DFT results

r2SCAN meta-GGA gives YSc2Sn intermetallic (space group Cmcm) a g(E_F) of 0.65 per eV per atom.
r2SCAN+rVV10 predicts that ordered La4Sb1.5As1.5 (space group C2) has a g(E_F) of 0.96 per eV per atom.
r2SCAN+rVV10 predicts that barium yttrium indium sulfide (Ba2YInS5) (space group Cmc21) has a shear elastic modulus of 25.7 GPa, a modulus of elasticity of 64.7 GPa, a Poisson's ratio of 0.26, a theoretical density of 4.45 g/cm^3, a bulk modulus B of 42.9 GPa and a universal anisotropy index (5G_V/G_R + K_V/K_R − 6) of 0.64.
r2SCAN meta-GGA gives Ti2TaSi2 (space group P4/mbm) a V_zz(Ti) of -1.81 ×10²¹ V/m², an EFG asymmetry (Ti) of 0.14, an absolute value of the nuclear quadrupole coupling constant of titanium of 10.8 MHz, a maximum titanium nuclear quadrupole resonance (NQR) frequency of 2.31 MHz, a V_zz(Ta) of -0.27 ×10²¹ V/m² and an EFG asymmetry (Ta) of 0.00.
r2SCAN meta-GGA predicts that CaY3Zn2 intermetallic (space group P4/mmm) has a L* of 79, a CIE a* of -2, a CIELAB b* of 9 and a CIE 1976 a,b chroma of 10.
r2SCAN meta-GGA predicts that ordered Ta2W0.5Mo0.5 (space group P4/mmm) has a real part of the dielectric constant at a wavelength of 633 nm of 0.98 and an absorptive part ε_2 of the complex permittivity for 633 nm light of 21.
r2SCAN meta-GGA predicts that calcium copper fluoride (Ca2CuF6) (space group P42/mnm) has a local magnetic moment on Cu of 0.80 μB.
r2SCAN meta-GGA predicts that YVFe2 intermetallic (space group P4/mmm) has a logarithmic volume derivative of the magnetic moment of 1.13 and a bulk modulus B of 85.6 GPa.